[r2SCAN] Zr₃Rh₂Si₃ in #63: CIE 1976 lightness = 74, a* = 1, b* value = 0.00, C* = 1
[r2SCAN] Sc₂B₃C in #25: 450 nm reflectance = 40 %, 550 nm reflectance = 39 %, 633 nm reflectance = 37 %, 650 nm reflectance = 36 %